First-principles data

We ran PW91 on wurtzite CuCl (11-20) (3.8 Å film) and found that its electron affinity is 2.9 eV. When ZrSn3S8 (zirconium tin sulfide) (space group P-3m1) is calculated with r2SCAN+D3(BJ), the me* is 0.57 m₀.